Computed values

β-Si3N4(0001) with 6.0 NH2 and 6.0 NH per nm², etch step (*N)SnF3 + HF(g) + H2O(g) → *NH + H2O(g) + SnF4(g) (HF breaking the last Sn-N back bond, with H2O as the proton's relay; once the site has reacted with 2 HF; Sn in place of the reacting Si atom; the site also has a dative bond to *NH; the site also has a dative bond to *NH2), 1.50 nm² cell by HSE06-D3(BJ)//r²SCAN+rVV10 with a ωB97M-V cluster correction (remark: not checked against measurements; a proton is already shared or passed in the adsorbed state) → co-adsorption energy of both molecules before reaction (negative if bound) -1.27 eV
polar orthorhombic (Pca21) Hf0.5Zr0.5O2 with La on 3.12% of the cation sites and P on 3.12% of the cation sites, stress-free, one quasi-random Hf15Zr15LaPO64 cell by DFT (PBEsol) (remark: not checked against measurements) → mean optical permittivity 5.24
amorphous Si2N2O, reaction Si-O + H2S → Si-SH + H-O of one molecule with one Si-O bond, at one 1.63 Å bond picked for a low transition state and for a low product, with the attacked Si bonded to 3 O and 1 N, and the leaving O to 2 Si at an angle of 120° to the bond, in the product by r²SCAN+rVV10 (remark: a learned potential made the glass; the attacked bond doesn't fully break) → distance from the attacked Si to the leaving O 1.88 Å, distance from the attacked Si to the molecule's S 2.16 Å, distance from the molecule's S to the transferred H 2.83 Å, distance from the leaving O to the transferred H 1.00 Å
In-doped ZnTe (F-43m, 5.6×10²⁰ cm⁻³, 3.12% of Zn sites substituted), periodic array of neutral dopants, at the undoped r2SCAN+rVV10 lattice, no spin-orbit coupling by TASK on r²SCAN geometries (remark: not checked against measurements) → calculated mean energy of the minority-spin In s level in the gap (above the valence band edge) 2.62 eV, calculated bottom of the minority-spin In s level in the gap (above the valence band edge) 2.31 eV, calculated top of the minority-spin In s level in the gap (above the valence band edge) 2.70 eV, filling of the minority-spin In s level in the gap 0.0 %, share on In of the minority-spin In s level in the gap 35 %